DFT results

Calculations on In4P2NSb (R3m, no. 160) (ε_biax = +1% in the (0001) plane, all other strains zero) with PBEsol yield a density of electronic states g(E) within roughly 0.2 eV on either side of the Fermi level of 0.128 states/eV per atom, an E(ε) − E(0) of 1.957 meV/atom and a mean in-plane stress σ∥ (positive = tensile) of 1.352 GPa.
With PET-OMat-S (machine-learned potential), we obtain for ordered Ge2.5Si0.5N4 (I-4, no. 82) a lowest zone-center optical phonon frequency (negative if imaginary) of 152.8 cm-1.
Calculations on W2MoSi6 (C222, no. 21) (ε_biax = -3.6% in the (010) plane, all other strains zero) with PET-OMat-S (machine-learned potential) yield a lowest zone-center optical phonon frequency (negative if imaginary) of 158.9 cm-1.
With PET-OMAD-S (machine-learned potential), we obtain for GaAlSb2 (Cm) (+1% biaxial strain in the (001) plane) a cell volume per atom of 23.1 Å3/atom.
Calculations on Na2VMoO4 (C2/m, no. 12) (ε_biax = +3% in the (010) plane, all other strains zero) with PBEsol (remark: doubtful) yield an average nearest-neighbor distance ⟨dNN⟩ of 2.140 angstrom, a smallest first-neighbour distance of molybdenum of 2.109 angstrom and a maximum first-shell bond length around molybdenum of 2.121 angstrom.
Calculations on KAu3O2 (P-3m1, no. 164) (lattice parameters set to RbAu3O2 values) with MACE-MPA-0 (machine-learned potential) (remark: without LO-TO splitting) yield an ω_max(Γ) of 470 cm-1.
Calculations on Ge5C (P-62m, no. 189) with PBE (remark: without LO-TO splitting) yield an ω_max(Γ) of 838 cm-1.
Calculations on B2 RuTa with WC yield a calculated bandgap of 0.00 eV.
Calculations on a sheet of BiInTe3 with PBE yield a calculated bandgap of 0.54 eV.
Calculations on ordered Ca0.5Sr0.5MnO3 (P4/mmm, no. 123) with MACE-MPA-0 (machine-learned potential) (remark: not the ground state) yield a cell volume per atom of 11.3 Å3/atom.
Calculations on RbBe3MnF9 (P-6c2, no. 188) with r2SCAN yield a magnetic moment of 0.36 Bohr magnetons per atom.
With PET-OMat-S (machine-learned potential), we obtain for Ti5NbC3N3 (Cm) (-0.8% uniaxial strain along [100]) an E(ε) − E(0) of 0.768 meV/atom and a σ_uniaxial (tensile > 0) of -3.025 GPa.